First-principles data

SnPt2Se6 (tin platinum selenide) [P-3m1], Sb_{Se} (site 1 of 3), 1 out of 24 by r²SCAN+D3(BJ) -> density of states within about 0.4 eV of the Fermi level 0.157 states/eV per atom
Si3C [P3m1], P substituting for C, 1 in 9 by r2SCAN meta-GGA -> density of states within about 0.4 eV of the Fermi level 0.203 states/eV per atom
cubic Mo4GaS8, W_{Mo}, 1 out of 8 by r2SCAN meta-GGA (remark: doubtful) -> density of states within about 0.4 eV of the Fermi level 0.336 states/eV per atom, spin polarisation near the Fermi level -40.96 %
Sn3Si5 (tin silicide) [P3m1], P_{Si} (site 5 of 5), 20% P substitution by SCAN -> density of states within about 0.4 eV of the Fermi level 0.239 states/eV per atom
Lu2HgCd [I4/mmm] by revPBE -> density of states within about 0.4 eV of the Fermi level 0.710 states/eV per atom
Si4C3Ge [Pmm2] by r2SCAN meta-GGA -> density of states within about 0.4 eV of the Fermi level 0.094 states/eV per atom
La3Pt3InGa2 intermetallic [Amm2] by r2SCAN meta-GGA -> density of states within about 0.4 eV of the Fermi level 0.617 states/eV per atom, energy of mixing from LaPtIn and LaPtGa in the P-62m structure 4.152 meV/atom
Hf2Zr2NbN5 (hafnium zirconium niobium nitride) [R3m] by r²SCAN+D3(BJ) -> density of states within about 0.4 eV of the Fermi level 0.318 states/eV per atom
aluminium (Al), Ag_{Al}, 1 out of 27 by r²SCAN+D4 -> density of states within about 0.4 eV of the Fermi level 0.327 states/eV per atom
TaRe [Cmmm], Sc substituting for Ta, 1 in 16 by DFT-LDA -> density of states within about 0.4 eV of the Fermi level 0.522 states/eV per atom
Hf3ZrN4 [Pm-3m], O substituting for N (next to 4 Hf and 2 Zr), 1 in 16 by r2SCAN meta-GGA -> density of states within about 0.4 eV of the Fermi level 0.290 states/eV per atom
cubic Laves phase CaRh2, Pt_{Rh}, 1 out of 16 by r²SCAN+rVV10 -> density of states within about 0.4 eV of the Fermi level 0.847 states/eV per atom
Ga2SbBi [R3m], neutral V_{Bi}, 28-atom supercell by revPBE+D3(BJ) -> density of states within about 0.4 eV of the Fermi level 0.224 states/eV per atom
Pt3TeSe5 [P3m1], neutral V_{Se} (site 5 of 5), 36-atom supercell by PBE+D3(BJ) -> density of states within about 0.4 eV of the Fermi level 0.333 states/eV per atom
4H hexagonal elemental silver by TPSS (remark: doubtful) -> density of states within about 0.4 eV of the Fermi level 0.270 states/eV per atom
Ge7Si [R3] by rev-vdW-DF2 -> density of states within about 0.4 eV of the Fermi level 0.191 states/eV per atom
Mg2CuAuF6 (magnesium copper gold fluoride) [Fm-3m] by DFT (PBEsol) -> density of states within about 0.4 eV of the Fermi level 1.189 states/eV per atom
Ta2Nb3N5 (tantalum niobium nitride) [P-6m2], neutral Nb_{Ta}, 40-atom supercell by DFT (PBE) -> density of states within about 0.4 eV of the Fermi level 0.101 states/eV per atom
W2SiGe [Pmm2] by r2SCAN meta-GGA -> density of states within about 0.4 eV of the Fermi level 0.338 states/eV per atom
Nb2MoN3 [Cmcm], neutral C interstitial, 36-atom cell by DFT-LDA -> density of states within about 0.4 eV of the Fermi level 0.312 states/eV per atom
Pd5CaSe (palladium calcium selenide) [P4/mmm] by r2SCAN meta-GGA -> density of states within about 0.4 eV of the Fermi level 0.367 states/eV per atom
ScTaC2 (scandium tantalum carbide) [R-3m], Nb_{Ta}, 1 out of 7 by r2SCAN meta-GGA -> density of states within about 0.4 eV of the Fermi level 0.139 states/eV per atom
Ta3NbC4 (tantalum niobium carbide) [P-6m2], O_{C} (next to 5 Ta), 1 out of 16 by DFT (PBE) -> density of states within about 0.4 eV of the Fermi level 0.441 states/eV per atom
TaNbC2 (tantalum niobium carbide) [C2/m], Mo_{Nb}, 12.5% Mo substitution by DFT (PBEsol) -> density of states within about 0.4 eV of the Fermi level 0.339 states/eV per atom